We ran DFT-r2SCAN on MnRu4Ge3 [I4/mmm] and found that its log moment slope with log volume is 0.71 and its hydrostatic bulk modulus is 228 GPa.
We ran r2SCAN+U on Mn2ScO6 [P-31m] and found that its log moment slope with log volume is 0.77 and its hydrostatic bulk modulus is 180 GPa.
We ran DFT-r2SCAN on SrMnPdGe2 [I-4m2] and found that its log moment slope with log volume is 0.43 and its hydrostatic bulk modulus is 77.8 GPa.
We ran DFT-r2SCAN on MgNiIrIn [F-43m] and found that its log moment slope with log volume is 4.38 and its hydrostatic bulk modulus is 143 GPa.
We ran DFT-r2SCAN on Ni8Al [I4/mmm] and found that its log moment slope with log volume is 1.28 and its hydrostatic bulk modulus is 210 GPa.
We ran DFT-r2SCAN on La10In3Sn3 [P-62m] and found that its log moment slope with log volume is -1.39 and its hydrostatic bulk modulus is 40.9 GPa.
When VFeCoRh [I-4m2] is calculated with DFT-r2SCAN, the log moment slope with log volume is 1.28 and the hydrostatic bulk modulus is 185 GPa.
We ran DFT-r2SCAN on AgIr5S8 [F-43m] and found that its log moment slope with log volume is 0.14 and its hydrostatic bulk modulus is 133 GPa.